Calculated properties

crystal; symmetry; system; method; remark; result
ScRhPtZn; F4̄3m, #216; -; GGA-PBEsol; -; "electronic density of states near the Fermi level (within about 0.2 eV) 0.457 states/eV per atom; ⟨v_F⟩ 3.740 10⁵ m/s"
Sr₂NiGe; R3m, #160; (112̄0) facet, d_slab = 6.3 Å; r²SCAN; -; electronic density of states near the Fermi level (within about 0.2 eV) 0.890 states/eV per atom
Fe2Ga3; P-3m1; (0001) surface, 9.8 Å film; r²SCAN; -; "electronic density of states near the Fermi level (within about 0.2 eV) 0.566 states/eV per atom; spin polarization P close to the Fermi level 7.34 %; largest atomic spin magnetic moment 2.702 Bohr magnetons"
PtPd₃; P6̄m2, #187; (112̄0) facet, d_slab = 4.1 Å; r²SCAN+D3(BJ)+SOC; -; electronic density of states near the Fermi level (within about 0.2 eV) 1.987 states/eV per atom
Sc₄PS₄; I4/m, #87; -; HSE; -; electronic density of states near the Fermi level (within about 0.2 eV) 0.236 states/eV per atom
SrMgPd₂Ga; I4̄m2, #119; (1 0 0) facet, d_slab = 4.2 Å; HISS+SOC; doubtful; electronic density of states near the Fermi level (within about 0.2 eV) 0.387 states/eV per atom
NbCo₂Cu; Fm3̄m, #225; (1 1 0) facet, d_slab = 10.2 Å; HSE; -; electronic density of states near the Fermi level (within about 0.2 eV) 0.465 states/eV per atom
Co₅Si; P4/mmm, #123; -; GGA-PBEsol; -; "electronic density of states near the Fermi level (within about 0.2 eV) 1.004 states/eV per atom; spin polarization P close to the Fermi level -61.84 %; largest atomic spin magnetic moment 1.744 Bohr magnetons"